{"formula": "Ba2Bi2O7", "sg": "C2/m", "case": "-1.2% biaxial strain in the (010) plane", "xc": "DFT (r2SCAN)", "longest distance from Ba to its first shell of neighbours [Å]": 2.754, "strain normal to the (010) plane [%]": 1.520}
{"formula": "BaCuO2", "sg": "Cmmm", "xc": "DFT (r2SCAN)", "longest distance from Ba to its first shell of neighbours [Å]": 2.883}